Simulation summary

clean Mo(110) vs. amorphous Al2O3 with 7.2 OH/nm², initial uptake of trimethylindium with no inhibitor, precursor at 10 Pa by transition-state theory on rev-vdW-DF2//r²SCAN+rVV10 (no better than guessing on published processes) (remark: this method missed its lab check on sticking probabilities; first steps on ideal surfaces, not a film's selectivity; one patch of a glass that a learned potential made; the slab has a lower form; this approach missed its lab check on selectivity; uptake on Mo(110) may be too high) => log10 uptake rate on Mo(110) minus log10 uptake rate on Al2O3 at 150 °C 0.0, log10 uptake rate on Mo(110) minus log10 uptake rate on Al2O3 at 250 °C 0.0, log10 uptake rate on Mo(110) minus log10 uptake rate on Al2O3 at 350 °C 0.1
Cu2O(100) with 5.6 bridging OH per nm² (a model of copper's native oxide), tricarbonyl(trimethylenemethane)ruthenium adsorbed on a full inhibitor layer of aniline (bound by aniline + OH* → C6H6N* + H2O; 4.2 per nm²), 1.43 nm² cell by optB88-vdW//r²SCAN+rVV10 (remark: not checked against measurements) => molecular adsorption energy, E(surface + molecule) − E(surface) − E(molecule) -0.65 eV
Lu,Ta-codoped polar orthorhombic Hf0.5Zr0.5O2 (Pca2₁) with 3.12% Lu and 3.12% Ta on the cation sites, stress-free, one quasi-random Hf15Zr15LuTaO64 cell, lowest unconstrained path found for polarization reversal in 32 formula units by GGA-PBEsol (remark: not checked against measurements) => barrier height for polarization switching 51.9 meV per formula unit
free pair of neutral molybdenum atoms, lowest electronic state found, head-on collision, by centre-of-mass energy by scalar-relativistic CCSD(T) (remark: not checked against measurements) => minimum interatomic separation R_min in a collision at 1000 eV 0.671 angstrom, minimum interatomic separation R_min in a collision at 3000 eV 0.4757 angstrom